DFT results

At the PBEsol level, the (001) surface of RbClF (space group I4/mmm) (9.2 Å thin film) shows an ionization energy of 5.91 eV.